First-principles data

PBEsol on HSE06 geometries run on diamond cubic Si, substitutional Ag, charge 0, spin 1/2, about Cs symmetry, nucleus: Si with 3 Si at 2.33 to 2.35 Å and 1 Ag at 2.47 Å, with the most spin, mean of 2 alike (remark: not the lowest state that a search found; not HSE06's ground state; may be spin-contaminated; sensitive to the k-mesh) finished: N↑ − N↓ in the atom's Voronoi cell = 0.184 electrons
r2SCAN on HSE06 geometries run on 4H-SiC (No. 186), Mg-H pair (Mg(Si)–H(i)), 4H polytype, charge 0, spin 1/2, on the quasi-cubic site of Si, about C1 symmetry, nucleus: C with 3 Si at 1.85 to 1.87 Å and 1 Mg at 2.07 Å, with the most spin finished: N↑ − N↓ in the atom's Voronoi cell = 0.407 electrons
HSE06 run on monoclinic HfO2 (P21/c), Si on Hf's site, charge -1, spin 1/2, about C1 symmetry, nucleus: Hf with 7 O at 2.03 to 2.24 Å, 3.46 Å from the atom with the most spin finished: N↑ − N↓ in the atom's Voronoi cell = 0.009 electrons, integrated p spin density inside the atomic PAW sphere = 0.001 electrons, d-orbital spin population in the atom's PAW sphere = 0.009 electrons
DD-PBE0 on HSE06 geometries run on α-quartz SiO2 (P3221), Zr on Si's site next to a vacancy of Si, charge -1, spin 1/2, about C1 symmetry, nucleus: Si with 4 O at 1.61 Å, 3.26 Å from the atom with the most spin finished: N↑ − N↓ in the atom's Voronoi cell = 0.000 electrons
PBEsol on HSE06 geometries run on beta-Si3N4 (P63/m), Si on N's site next to interstitial H, charge -1, spin 1/2, on the N site with 3 Si at a mean 1.74 Å, about C1 symmetry, nucleus: Si with 4 N at 1.70 to 1.74 Å, 4.05 Å from the atom with the most spin (remark: this charge is never the stable one) finished: N↑ − N↓ in the atom's Voronoi cell = 0.006 electrons